Simulation summary

crystal; system; functional; remark; net Ru loading per cycle at T = 200 °C [atoms/nm²]
thermal ALD of Ru on Ru(10-15) using Ru(acac)2(CO)2 and HCOOH; doses: 10 Pa for 2 s then 100 Pa for 10 s, with 5 s purges, acac: acetylacetonate; a mean-field microkinetic model on rev-vdW-DF2 (worse than guessing on published processes); "this model missed its lab check; every site acts as a step edge in the model; the precursor already loosens a ligand as it lands; the model has no sink for the precursor's carbon, so any that stays limits growth; no growth of Ru; that may be false, as this functional puts deposition too far uphill; not yet steady; may be a numerical spike; a gap in growth may be false, as a full layer can jam in the model"; 0.013